Simulation summary

Crystal & Space group & Theory & Calculated band gap including spin-orbit coupling [eV] \\
\hline
Ni9Al2Sn & P4/mmm, No. 123 & r2SCAN meta-GGA & 0.00 \\